Formula & Space group & Case & Functional & Remark & Result \\
\hline
Ti₃ON(010) surface & No. 44 & - & DFT (LDA) & - & work function 3.4 eV \\
Nd₂MgNi₂ & No. 127 & - & DFT (r2SCAN) & - & bulk modulus 65 GPa \\
Mn₂TiO₄ & No. 95 & element: Mn & PBEsol+U+V & - & mean U by linear response 6.52 eV; mean V to the ligands by linear response 0.89 eV; d share of the valence-band top by PBEsol+U+V 33 % \\
ZnMo₂Re₂S₈ & No. 44 & - & G0W0@r2SCAN, before the exciton & - & computed band gap by G0W0, before the exciton 1.80 eV \\
Fe2CoAl & Immm & (112) surface & DFT (r2SCAN) & - & adsorption energy of whole H2O in r2SCAN -0.55 eV \\
NaSn₂S₃(110) surface & No. 71 & - & RPBE & - & surface energy 0.0 J/m² \\
LaSb₃O₉(100) surface & No. 63 & - & r2SCAN+rVV10 & about 1.6 eV less on a face of like energy & semilocal electron affinity 5.28 eV; semilocal ionisation energy 7.79 eV \\
Ca₂₄Ru₅VO₃₆ & No. 147 & - & DFT (r2SCAN) & the magnetic order is undecided & magnetic moment 0.0 μB per atom \\
ZnZrNb₂O₈ & No. 3 & - & DFT (r2SCAN) & - & density 5.59 g/cm³; energy above competing phases 34 meV/atom; cohesive energy 6.43 eV/atom \\
ordered Ba₀.₀₆₂₅Ca₀.₉₃₇₅Bi₂O₄ & No. 12 & ISPIN = 1 & r2SCAN+rVV10 & - & density 7.33 g/cm³; cohesive energy 4.56 eV/atom \\
Sr₇W₄O₁₉ & No. 12 & - & the study of doping limits (r2SCAN, against HSE06's band edges) & - & n-type doping limit below the conduction-band bottom 0.05 eV; p-type doping limit above the valence-band top 1.70 eV \\
ordered Cd₀.₂Zn₀.₈Te₀.₈S₀.₂ & No. 44 & Ag at an interstitial site & r2SCAN+rVV10 & - & volume that one added Ag atom takes up 22.6 Å³; change of the cell's net moment with one Ag atom added 0.87 μB \\